Calculated properties

β-Pb3(PO4)2 [R-3m] / r2SCAN+rVV10 / ΔEf: -2.10 eV atom⁻¹; vs measured: Pb3(PO4)2 (C2/c): formation enthalpy -620.3 kcal/mol (single crystal, 298 K)
BiK₂Rb₄Sb [P6̄m2, #187] / r2SCAN+rVV10 / calculated Eg (direct): 0.48 eV / calculated energy gap including spin-orbit interaction: 0.14 eV
In₈La [I4/mmm, #139] / r²SCAN / interband contribution to ε2 at 3 eV: 8.6 / interband contribution to ε2 at 5 eV: 2.3
Sc10Ge3Sb3 [P-62m] / r²SCAN / DOS at EF with SOC: 0.71 per eV per atom